Simulation summary

## Ru4Ir5 (I4/mmm)
the RPA on the volume (on r2SCAN's orbitals) results
volume in the random-phase approximation: 13.99 Å³/atom

## Sr3Y2O6 (I4/mmm)
r2SCAN results
calculated bandgap energy: 3.23 eV

## RbTl2Bi (Fm-3m)
r2SCAN+rVV10 results
formation energy: -0.23 eV atom⁻¹

## Ga2Se2S (Imm2)
HSE06 results
calculated Eg (direct): 2.48 eV